First-principles data

With harmonic transition-state theory on RPBE//rev-vdW-DF2, we obtain for ring opening of adsorbed cyclo[CCHCHCCHCH] to CHCHCCHCHC* on W(110) a log10(k$_f$/s⁻¹) at 200 °C of 5.6, a log10(k$_f$/s⁻¹) at 300 °C of 6.9, a log10(k$_f$/s⁻¹) at 400 °C of 7.8 and a log10 of the reverse rate constant in s⁻¹ at 300 °C of -6.2.

Calculations on B in an interstitial position in zinc blende Si$_{0.5}$Ge$_{0.5}$ (an ordered alloy, charge 0, spin 1/2, about Cs symmetry, nucleus: Si with 4 Ge at 2.32 to 2.41 Å, 2.32 Å from the atom with the most spin, mean of 2 alike) with DD-PBE0 on HSE06 geometries (remark: this charge is never the stable one; the isotropic part lacks core polarization) yield a ²⁹Si a$_{iso}$ of -21.6 MHz and an anisotropic ²⁹Si hyperfine constant b (A∥ = a + 2b) of -1.99 MHz.

With DFT (r2SCAN), we obtain for Pd substituting for Cu at the unstable stacking fault for 1/6[11-2] slip on (111) in Cu (space group Fm-3m, No. 225) a Bader charge on Pd at the site closest to the fault plane of -0.41 e, a d$_{NN}$(Pd), site closest to fault plane of 2.524 Å, a net atomic charge of Pd from Bader analysis, far from the fault of -0.41 e, a d$_{NN}$(Pd) far from the fault of 2.567 Å and a ΔV$_{rel}$ at a site remote from the fault plane of 4.1 Å^3.

Calculations on an O vacancy in zircon-type HfSiO$_4$ (minimum-energy configuration at every charge state) with hybrid DFT (HSE06) (remark: the spin is unsure; not checked against measurements) yield a relaxation volume ΔV$_{rel}$ of the -2 charge state, Fermi energy at the valence band edge of 1.4 Å^3, a relaxation volume ΔV$_{rel}$ of the -2 charge state, Fermi energy at the conduction band edge of -6.5 Å^3, a biaxial strain coefficient of the formation energy ((001) plane, tensile strain positive) in charge state -2, Fermi energy at the valence-band maximum of 44 meV/%, a dE_f/dε for uniaxial stress ∥ [100] (ε > 0 in tension, q = -2, E$_F$ = E$_{VBM}$, min. over orientations) of 11 meV/% and a strain coefficient of the formation energy (tension positive) for uniaxial loading along [100] with free lateral relaxation, most positive over orientations, charge -2, Fermi level at E$_V$ of 31 meV/%.

Calculations on O_i defect in amorphous In-Ga-Zn oxide, cation ratio In:Ga:Zn = 1:3:2 (site of a peroxide dumbbell at defect charge 0, one O lying 1.92 Å from Ga and 2.12 Å from Zn, its partner 1.89 Å from Ga and 2.00 Å from Zn) with HISS (remark: a learned potential made the glass; not checked against measurements, and a related check on crystals missed; a single hole may be bound too weakly; one site in one model) yield a trap depth E$_c$ − E$_t$ (0/1−) of 1.04 eV, a trap depth E$_c$ − E$_t$ (1−/2−) of 1.91 eV, a trap level E$_t$ − E$_v$ (0/1−) of 2.72 eV and a trap level E$_t$ − E$_v$ (1−/2−) of 1.86 eV.

With PBE0-D3(BJ)//ωB97X-D3(BJ), we obtain for the gas-phase dissociative ionization e⁻ + HfCpF → HfCp⁺ + F + 2 e⁻ (remark: not checked against measurements; a ground state's spin is unsure) a minimum energy thermochemically required for the reaction at 0 K of 12.73 eV.

Calculations on the gas-phase reaction [Sc(SH)3]2 → 2 Sc(SH)3 with a collision-limit estimate on r²SCAN-D4//PBE0-D3(BJ) (remark: not checked against measurements) yield a common logarithm of an upper bound on the high-pressure-limit rate constant in s⁻¹ at 200 °C of -3.2, a common logarithm of an upper bound on the high-pressure-limit rate constant in s⁻¹ at 300 °C of 0.9 and a common logarithm of an upper bound on the high-pressure-limit rate constant in s⁻¹ at 400 °C of 3.8.

With CCSD(T)//ωB97X-D3(BJ), we obtain for O⁻ production by DEA to gas-phase ClCO with CCl as the neutral fragment (remark: not checked against measurements) a minimum energy thermochemically required for the reaction at 0 K of 5.75 eV.

With ωB97M-V//ωB97X-D3(BJ), we obtain for the gas-phase reaction Al(CH3CH(CH3)O)(CH3)2 + SiH(OSiH3)3 → Al(Si(OSiH3)3)(CH3CH(CH3)O)(CH3) + CH4 (second reactant: a molecular model of a hydride; surface modeled: silica) (remark: not checked against measurements) a molar reaction enthalpy Δ$_r$H at T = 298 K of 11.5 kJ/mol, a ΔG of reaction at 100 °C and 1 bar of 35.4 kJ/mol, a ΔG of reaction at 200 °C and 1 bar of 42.1 kJ/mol, a ΔG of reaction at 300 °C and 1 bar of 48.8 kJ/mol and a ΔG of reaction at 400 °C and 1 bar of 55.7 kJ/mol.

Calculations on an isolated neutral Sr–Rh atom pair (lowest electronic state found, relative to the separated-atom limit) with scalar-relativistic LDA (remark: not checked against measurements) yield a pair potential V(r) at r = 2.2 Å of -3.639 eV.

With hybrid DFT (HSE06), we obtain for Ir in an interstitial position in β-Si$_3$N$_4$ (N↑ − N↓ equivalent to 2 μB at q = +1 and 1 μB at q = 0) (remark: such barriers missed their lab check, and real ones can be far lower) a hole capture barrier from Marcus theory (initial charge state 0) of 0.59 eV.

Calculations on the reaction Ru(dmbd)(CO)3 → Ru(dmbd)(CO)2* + CO (Ru(dmbd)(CO)3 = tricarbonyl(2,3-dimethylbutadiene)ruthenium) on methyl-functionalized amorphous SiO$_2$ (model of SiOCH) with 2.8 Si-CH$_3$/nm² and 1.4 OH/nm² (1.45 nm² surface unit cell) with r²SCAN+rVV10 (remark: one patch of a glass that a learned potential made; the slab may have a lower form) yield a newly formed Ru-O bond length in the product of 2.35 Å.

With HSE06 at r²SCAN's lattice, we obtain for H in an interstitial position neighboring H in an interstitial position in c-BAs (charge 0, C3v symmetry, local vibrational mode: the highest of 6, mainly a stretch of B-H) (remark: the cell may be too small) a harmonic frequency calculated in the 64-atom host supercell with one k-point of 2627 1/cm.

Calculations on the WCl$_6$ + SiI$_3$ → WCl$_5$ + SiClI$_3$ reaction with all species adsorbed on the Si-terminated (112) surface of the tetragonal phase of WSi$_2$ with rev-vdW-DF2 (remark: this method puts whole depositions too far uphill; an adsorbate has partly split) yield a reaction energy with each species adsorbed separately of -0.42 eV.

With RPBE//rev-vdW-DF2, we obtain for CH$_3$NC(CH$_3$)(O)NCH$_3$_ads → Me-amd_ads + O_ads on the (111) face of Rh (Me-amd: N,N'-dimethylacetamidinate) a transition-state energy relative to the adsorbed reactant of 0.50 eV.

With LAK on r²SCAN geometries, we obtain for a Ga atom (neighbours O at 1.82, 1.83, 1.85 and 1.91 Å; nearest metal In at 2.92 Å; 2.92 Å from the defect) at interstitial H (charge 0; as H on metal; nearest metals Zn at 1.7 Å, Zn at 2.7 Å, Zn at 2.8 Å, Ga at 2.9 Å and Zn at 3.0 Å) in am-InGaZnO$_4$ (remark: a learned potential made the glass; the isotropic part lacks core polarization; this form is never the stable one in HSE06) a Ga-69 isotropic HFCC of -20.1 MHz, a principal ⁶⁹Ga hyperfine coupling constant of smallest magnitude of -19.4 MHz, a principal ⁶⁹Ga hyperfine coupling constant of intermediate magnitude of -20.2 MHz and a principal value of A(⁶⁹Ga) with the largest magnitude of -20.7 MHz.

With DFT (LDA), we obtain for wurtzite GaN with Ca on 16.7% of the cation sites and Ta on 8.33% of the cation sites (stress-free, one quasi-random Ga36Ca8Ta4N48 cell) (remark: not checked against measurements) a kt² of 4.5 %.

Calculations on the (010) surface of NiSi (indexed in Pnma with b as the shortest axis), initially clean, following adsorption of 10.6 fluorine atoms per nm² (surface unit cell of 1.13 nm²) with r²SCAN+rVV10 (remark: a rebuilt layer, which a real surface needn't reach; from a provisional projection; the starting surface has a lower form) yield a mean ICOHP in the unmodified structure for the back bonds to Ni that remain intact when surface Si binds 3 added F and is lifted of -2.06 eV and a ⟨ICOHP⟩ of intact Si–Ni back bonds after modification (lifted surface Si carrying 3 added F) of -3.87 eV.

With optB88-vdW//r²SCAN+rVV10, we obtain for the reaction HfCl4 → HfCl3* + Cl* at a full inhibitor layer of acetic acid (bound by AcOH + OH* → C2H3O2* + H2O; 6.7 per nm²), less one molecule per cell, on amorphous HfO$_2$ surface bearing 6.7 OH groups per nm² (1.19 nm² surface unit cell) (remark: not checked against measurements; one patch of a glass that a learned potential made) an energy change of reaction from isolated reactants to adsorbed products of -0.53 eV.

With HSE06-D3(BJ)//r²SCAN+rVV10 with a ωB97M-V cluster correction, we obtain for the reaction SiH3CH3(g) → SiH2CH3* + H* (dissociative adsorption) at the two atoms of one dimer (bare Si and bare Si) on otherwise chlorine-terminated Si(001) 2x1 surface (surface cell area 2.36 nm²) (remark: not checked against measurements) an E$_{ads}$ before reaction (negative = bound) of -0.85 eV and an E$_{rxn}$ (product vs. separated reactants) of -2.55 eV.

Calculations on the etch step *NbBr4 + *Br → NbBr5(g) (the Nb is an adatom, and takes Br from the terrace) on (110) surface of niobium carrying 3.3 Br per nm² on the terrace (surface unit cell of 1.23 nm²) with rev-vdW-DF2//r²SCAN+rVV10 (remark: not checked against measurements) yield a ΔE$_{rxn}$ (to separated products) of 6.95 eV.

Calculations on the electron-impact fragmentation of AlF(OH) gas into the positive ion AlF⁺ and the negative ion OH⁻ with r²SCAN-D4//ωB97X-D3(BJ) (remark: not checked against measurements) yield a minimum energy thermochemically required for the reaction at 0 K of 11.31 eV.

With rev-vdW-DF2, we obtain for the reaction CH3CCH2* → CH3CCH* + H* on Si-terminated C54-TiSi2(111) (remark: this method missed its lab check) a transition-state energy relative to the adsorbed reactant of 0.63 eV.

With DFT (r2SCAN), we obtain for P at the Σ13 (510)[001] symmetric tilt grain boundary in bcc Mo (one solute atom per 0.76 nm²) (remark: not checked against measurements) a free-surface segregation energy, ΔE$_{seg}$^FS, relative to substitutional solute in bulk Mo, for the lowest-energy site on either fracture surface (negative = segregation favored) of -3.45 eV.

Calculations on the gas-phase dissociative ionization e⁻ + SiCpMe3 → SiCpMe2 + CH3⁺ + 2 e⁻ with PBE0-D3(BJ)//ωB97X-D3(BJ) (remark: not checked against measurements) yield a minimum energy thermochemically required for the reaction at 0 K of 13.76 eV.

With binary-encounter-Bethe (BEB) theory on Hartree-Fock orbitals with an ωB97M-V threshold, we obtain for gaseous GaH2(NH3) (name: amminedihydridogallium) (remark: not checked against measurements) a total cross section for ionization by electron impact at 50 eV of 7.30 Å², a total cross section for ionization by electron impact at 70 eV of 7.47 Å², a total cross section for ionization by electron impact at 100 eV of 7.13 Å², a total cross section for ionization by electron impact at 200 eV of 5.65 Å², a total cross section for ionization by electron impact at 500 eV of 3.45 Å² and a total cross section for ionization by electron impact at 1000 eV of 2.17 Å².

Calculations on gaseous MgCpH (name: (cyclopentadienyl)hydridomagnesium) with binary-encounter-Bethe (BEB) theory on Hartree-Fock orbitals with an ωB97M-V threshold (remark: not checked against measurements) yield a Maxwellian EII rate coefficient at kT_e = 2 eV of 6.7e-16 m³/s, a Maxwellian EII rate coefficient at kT_e = 3 eV of 4.4e-15 m³/s, a Maxwellian EII rate coefficient at kT_e = 5 eV of 2.4e-14 m³/s and a Maxwellian EII rate coefficient at kT_e = 10 eV of 1.1e-13 m³/s.

With r²SCAN+rVV10, we obtain for monoclinic (P21/c) HfO2 with N on 3.12% of the anion sites and compensating vacancies on 1.56% of the O sites (clamped to the polar phase's (001) plane at +2% biaxial strain, in its own lowest orientation, Hf32O61N2 cell) (remark: not checked against measurements) a mean static k value at fixed strain of 17.3, a static permittivity normal to the film at fixed strain, with its long axis in the film's plane and its twofold axis in the film's plane of 19.1, a mean electronic dielectric constant of 4.63, a lowest principal static κ at fixed strain of 14.8, a median principal value of the static relative permittivity tensor, constant strain of 17.7 and a largest principal static dielectric constant at fixed strain of 19.2.

With r²SCAN+rVV10//rev-vdW-DF2, we obtain for the reaction CH2NH2* → CH2* + NH2* on Ni(111) (remark: not checked against measurements) a reaction energy with each species adsorbed separately of -0.25 eV.

Calculations on In adatom on free-standing O-doped 1H-MoS$_2$ monolayer (one upper-face S replaced by O) with HSE06+rVV10 on r²SCAN+rVV10 geometries (remark: the same calculation in r2SCAN+rVV10 missed its lab check) yield a binding strength at the deepest site, measured from the isolated atom (positive if bound) of 1.94 eV, an energy of the transition state for crossing the sheet, with the free atom as zero of 4.24 eV, a most favorable site energy, adatom on the perfect sheet as reference of -0.45 eV and an energy difference between the penetration transition state and an adatom on the pristine sheet, positive if the transition state is higher of 5.73 eV.

With DFT-PBEsol, we obtain for WTe2 (space group Pmn21) (r2SCAN structure, axes a < b < c) (remark: without dispersion, so weakly bound layers or chains may lie too far apart; its Fermi surface is small, so slight doping could change this greatly) an areal ballistic conductance for transport normal to the (111) plane of 0.0528 ×10¹⁵ S/m².

Calculations on the gas-phase dissociative electron attachment e⁻ + ZrCl3(NC4H8) → ZrCl3 + NC4H8⁻ (ligand: pyrrolidino) with B2GP-PLYP-D3(BJ)//ωB97X-D3(BJ) (remark: not checked against measurements) yield a minimum energy thermochemically required for the reaction at 0 K of 3.47 eV.